{"formula": "fluorinated anatase TiO2(101), with 10.3 F per nm²", "case": "reaction Ti* + 4 F* + 4 Hhfac(g) → Ti vacancy + Ti(hfac)4(g) + 4 HF(g) at a top Ti atom (originally bonded to 4 O and 2 F), 1.16 nm² cell", "xc": "HSE06-D3(BJ)//r2SCAN+rVV10", "remark": "r2SCAN+rVV10 missed its lab check on which materials etch", "overall reaction energy per atom removed [eV]": 4.66}
{"formula": "bulk ZrF4", "sg": "C2/c", "case": "etch reaction ZrF4(s) + CO(g) → ZrF4(CO)(g)", "xc": "HSE06-D3(BJ)//r2SCAN+rVV10", "remark": "only r2SCAN+rVV10 has a lab check's verdict", "overall reaction energy per atom removed [eV]": 1.99}
{"formula": "amorphous-phase HfO2, θ(F) = 6.7 nm⁻²", "case": "reaction Hf* + 4 F* + 2 Hacac(g) → Hf vacancy + HfF2(acac)2(g) + 2 HF(g) at a top Hf atom (originally bonded to 5 F and 1 O), lateral cell area of 1.19 nm²", "xc": "rev-vdW-DF2//r2SCAN+rVV10", "remark": "r2SCAN+rVV10 missed its lab check on which materials etch; one patch of a glass that a learned potential made; the surface is metastable, as it has a lower form", "overall reaction energy per atom removed [eV]": 3.05}
{"formula": "α-AlF3(01-12) at its fivefold site", "case": "reaction Al* + 3 F* + 3 SiBr4(g) → Al vacancy + AlBr3(g) + 3 SiFBr3(g) at a top Al atom (originally bonded to 5 F), 1.92 nm² cell", "xc": "RPBE//r2SCAN+rVV10", "remark": "r2SCAN+rVV10 missed its lab check on which materials etch", "overall reaction energy per atom removed [eV]": 2.46}
{"formula": "amorphous-phase Al2O3, θ(F) = 7.2 nm⁻²", "case": "reaction Al* + 3 F* + HI(g) → Al vacancy + AlF2I(g) + HF(g) at a top Al atom (originally bonded to 2 O and 2 F), lateral cell area of 1.11 nm²", "xc": "rev-vdW-DF2//r2SCAN+rVV10", "remark": "r2SCAN+rVV10 missed its lab check on which materials etch; one patch of a glass that a learned potential made; the surface is metastable, as it has a lower form", "overall reaction energy per atom removed [eV]": 3.11}
{"formula": "HfF4(100)", "case": "reaction Hf* + 4 F* + 4 Hhfac(g) → Hf vacancy + Hf(hfac)4(g) + 4 HF(g) at a top Hf atom (originally bonded to 6 F), 1.52 nm² cell", "xc": "r2SCAN+rVV10", "remark": "this method missed its lab check on which materials etch", "overall reaction energy per atom removed [eV]": 2.92}
{"formula": "bulk crystalline LaF3", "sg": "P-3c1", "case": "etch reaction LaF3(s) + 2 H2(g) → LaH2F(g) + 2 HF(g)", "xc": "HSE06-D3(BJ)//r2SCAN+rVV10", "remark": "only r2SCAN+rVV10 has a lab check's verdict", "overall reaction energy per atom removed [eV]": 9.11}
{"formula": "amorphous HfF4 model", "case": "reaction Hf* + 4 F* + 2 SiI4(g) → Hf vacancy + HfF2I2(g) + 2 SiFI3(g) at a top Hf atom (originally bonded to 6 F), lateral cell area of 1.39 nm²", "xc": "ωB97M-V//r2SCAN+rVV10", "remark": "r2SCAN+rVV10 missed its lab check on which materials etch; one site of one small amorphous model", "overall reaction energy per atom removed [eV]": 2.56}
{"formula": "bulk crystalline InF3", "sg": "R-3c", "case": "etch reaction InF3(s) + 3 CH3OH(g) → In(OCH3)3(g) + 3 HF(g)", "xc": "RPBE//r2SCAN+rVV10", "remark": "only r2SCAN+rVV10 has a lab check's verdict", "overall reaction energy per atom removed [eV]": 3.11}
{"formula": "NiCl2(10-14) with one added NiCl2 unit", "case": "reaction Ni* + 2 Cl* + PEt3(g) → NiCl2(PEt3)(g) at the added Ni atom (originally bonded to 4 Cl), 1.44 nm² cell", "xc": "rev-vdW-DF2//r2SCAN+rVV10", "remark": "not checked against measurements; a structure isn't fully relaxed; another spin state is close in energy", "overall reaction energy per atom removed [eV]": -1.00}
{"formula": "fluorine-terminated m-ZrO2(-111) with a F surface density of 18.0 nm⁻²", "case": "reaction Zr* + 4 F* + 2 Ga(NMe2)3(g) → Zr vacancy + ZrF2(NMe2)2(g) + 2 GaF(NMe2)2(g) at a top Zr atom (originally bonded to already come out onto the surface, 6.4 Å from its site, and has 6 F), after surface restructuring, in a cell of 1.33 nm²", "xc": "r2SCAN+rVV10", "remark": "this method missed its lab check on which materials etch; the surface has many rebuilt forms, and lower ones may exist; the surface is metastable, as it has a lower form", "overall reaction energy per atom removed [eV]": 3.38}
{"formula": "YF3(010)", "case": "reaction Y* + 3 F* + 3 CH3OH(g) → Y vacancy + Y(OCH3)3(g) + 3 HF(g) at a top Y atom (originally bonded to 8 F), 1.66 nm² cell", "xc": "rev-vdW-DF2//r2SCAN+rVV10", "remark": "r2SCAN+rVV10 missed its lab check on which materials etch", "overall reaction energy per atom removed [eV]": 7.29}
{"formula": "clean Cu2O(111) surface", "case": "reaction Cu* + HCOOH(g) → Cu vacancy holding 1 H + Cu(HCOO)(g) at a top Cu atom (originally bonded to 1 O), lateral cell area of 1.24 nm²", "xc": "r2SCAN+rVV10", "remark": "this method missed its lab check on which materials etch; its electronic state is in doubt", "overall reaction energy per atom removed [eV]": 2.36}
{"formula": "fivefold site of ScF3(100)", "case": "reaction Sc* + 3 F* + Si(CH3)3(OCH3)(g) → Sc vacancy + ScF2(OCH3)(g) + SiF(CH3)3(g) at a top Sc atom (originally bonded to 5 F), lateral cell area of 1.62 nm²", "xc": "HSE06-D3(BJ)//r2SCAN+rVV10", "remark": "r2SCAN+rVV10 missed its lab check on which materials etch; the vacancy's form may be peculiar to r2SCAN+rVV10", "overall reaction energy per atom removed [eV]": 5.78}
{"formula": "CoCl2(10-14)", "case": "reaction Co* + 2 Cl* + HBr(g) → Co vacancy + CoClBr(g) + HCl(g) at a top Co atom (originally bonded to 5 Cl), 1.49 nm² cell", "xc": "rev-vdW-DF2//r2SCAN+rVV10", "remark": "r2SCAN+rVV10 missed its lab check on which materials etch", "overall reaction energy per atom removed [eV]": 1.99}
{"formula": "fluorinated bixbyite In2O3(111), with 3.4 F per nm²", "case": "reaction In* + 3 F* + 2 Zn(C2H5)2(g) → In vacancy + InF(C2H5)2(g) + 2 ZnF(C2H5)(g) at a top In atom (originally bonded to 3 O and 3 F), 1.78 nm² cell", "xc": "ωB97M-V//r2SCAN+rVV10", "remark": "r2SCAN+rVV10 missed its lab check on which materials etch", "overall reaction energy per atom removed [eV]": 5.49}
{"formula": "F-terminated β-Ga2O3(010) (11.6 F/nm²)", "case": "reaction Ga* + 3 F* + 2 Al(CH3)3(g) → Ga vacancy + GaF(CH3)2(g) + 2 AlF(CH3)2(g) at a top Ga atom (originally bonded to 3 F and 2 O), lateral cell area of 1.37 nm²", "xc": "RPBE//r2SCAN+rVV10", "remark": "r2SCAN+rVV10 missed its lab check on which materials etch; the surface is metastable, as it has a lower form", "overall reaction energy per atom removed [eV]": -0.40}
{"formula": "fivefold site of GaF3(01-12)", "case": "reaction Ga* + 3 F* + H(Me2amd)(g) → Ga vacancy + GaF2(Me2amd)(g) + HF(g) (Me2amd = N,N'-dimethylacetamidinate) at a top Ga atom (originally bonded to 5 F), lateral cell area of 2.01 nm²", "xc": "HSE06-D3(BJ)//r2SCAN+rVV10", "remark": "r2SCAN+rVV10 missed its lab check on which materials etch", "overall reaction energy per atom removed [eV]": 3.46}
{"formula": "(10-10) surface of fluorinated wurtzite-type ZnO, 11.9 F atoms/nm²", "case": "reaction Zn* + 2 F* + THF(g) → Zn vacancy + ZnF2(THF)(g) at a top Zn atom (originally bonded to 4 F and 1 O), lateral cell area of 1.34 nm²", "xc": "HSE06-D3(BJ)//r2SCAN+rVV10", "remark": "not checked against measurements; the surface is metastable, as it has a lower form", "overall reaction energy per atom removed [eV]": 1.79}
{"formula": "SnF4(001)", "case": "reaction Sn* + 4 F* + 2 CH4(g) → Sn vacancy + SnF2(CH3)2(g) + 2 HF(g) at a top Sn atom (originally bonded to 6 F), lateral cell area of 1.65 nm²", "xc": "HSE06-D3(BJ)//r2SCAN+rVV10", "remark": "r2SCAN+rVV10 missed its lab check on which materials etch", "overall reaction energy per atom removed [eV]": 4.82}
{"formula": "fluorinated rutile SnO2(110), with 9.3 F per nm²", "case": "reaction Sn* + 4 F* + 3 Hhfac(g) → Sn vacancy + SnF(hfac)3(g) + 3 HF(g) at a top Sn atom (originally bonded to 5 O and 1 F), 1.29 nm² cell", "xc": "HSE06-D3(BJ)//r2SCAN+rVV10", "remark": "r2SCAN+rVV10 missed its lab check on which materials etch; sensitive to the slab's thickness", "overall reaction energy per atom removed [eV]": 5.41}